{"compound": "a-InGaZnO4 cooled at a rate of 270 × 10¹² K/s", "system": "O atom (bonded to 1 In, 2 Ga and 1 Zn at 1.84 to 2.29 Å), non-defective cell, melt-quench realization 1", "method": "HSE06 on r2SCAN geometries", "remark": "such values missed their lab check; a learned potential made the glass", "quadrupole coupling C_Q of ¹⁷O [MHz]": -2.04}